First-principles data

Q: What does r²SCAN shifted to the HSE06 gap give for Sr2CuO2F2 (I4/mmm)?
A: The calculated offset of the absorption onset above the band gap is 1.02 eV, the direct absorption edge (α = 10 μm⁻¹) is 3.25 eV, the optical absorption coefficient for vertical transitions at a wavelength of 589 nm is 0.00 per μm and the theoretical maximum power conversion efficiency of a 0.5 μm thick solar cell from direct absorption is 1.6 %.

Task: estimate the r²SCAN+U shifted to the HSE06 gap result for BaCuNiF7 (C2).
Answer: calculated offset of the absorption onset above the band gap 0.02 eV, direct absorption edge (α = 10 μm⁻¹) 2.05 eV, optical absorption coefficient for vertical transitions at a wavelength of 589 nm 11 per μm and theoretical maximum power conversion efficiency of a 0.5 μm thick solar cell from direct absorption 22.8 %

Q: What does r²SCAN shifted to the HSE06 gap give for Na3LiCe3S8 (R-3m)?
A: The calculated offset of the absorption onset above the band gap is 0.13 eV, the direct absorption edge (α = 10 μm⁻¹) is 2.39 eV, the optical absorption coefficient for vertical transitions at a wavelength of 589 nm is 7.7 per μm and the theoretical maximum power conversion efficiency of a 0.5 μm thick solar cell from direct absorption is 23.5 %.

Task: estimate the r²SCAN shifted to the HSE06 gap + SOC result for Cs4US5 (I4).
Answer: calculated offset of the absorption onset above the band gap 0.13 eV, direct absorption edge (α = 10 μm⁻¹) 2.82 eV, optical absorption coefficient for vertical transitions at a wavelength of 589 nm 0.00 per μm and theoretical maximum power conversion efficiency of a 0.5 μm thick solar cell from direct absorption 16.8 %